We ran DFT (PBEsol) on tetragonal Sc5AuAl4 (space group P4/mmm) and found that its incompressibility is 87 GPa.
We ran rVV10 on monoclinic HfVSe4 (space group P2_1/m) and found that its incompressibility is 37 GPa.
When tetragonal Nb5Ir4Rh (space group P4/mmm) is calculated with PET-MAD-S 1.6 (machine-learned potential), the incompressibility is 229 GPa.
When tetragonal Mg2Zn2Al (space group P4/mbm) is calculated with PET-OMAD-S (machine-learned potential), the incompressibility is 57 GPa.
We ran SevenNet-0 (machine-learned potential) on monoclinic LaBiO2Te (space group P2_1/m) and found that its incompressibility is 59 GPa.
We ran MACE-MPA-0+D3(BJ) (machine-learned potential) on trigonal AsSeCl (space group P3m1) and found that its incompressibility is 18 GPa.
When orthorhombic Sr2Pd3P3 (space group Immm) is calculated with DFT (PBEsol), the incompressibility is 105 GPa.
We ran r2SCAN meta-GGA on orthorhombic ordered Ta1.5Nb2.5N3 (space group Amm2) and found that its incompressibility is 308 GPa.
When monoclinic ordered Cs0.5K2.5H2F (space group C2/m) is calculated with HSE06 hybrid DFT, the incompressibility is 18 GPa.
When Cu2AlGaSe2Te2 (space group C2) is calculated with r2SCAN meta-GGA, the incompressibility is 62 GPa.
We ran PET-OMat-S (machine-learned potential) on monoclinic Pd8InAl2 (space group C2/m) and found that its incompressibility is 142 GPa.
We ran MACE-MPA-0 (machine-learned potential) on triclinic Ca3Bi3As2PSe2S (space group P1) and found that its incompressibility is 48 GPa.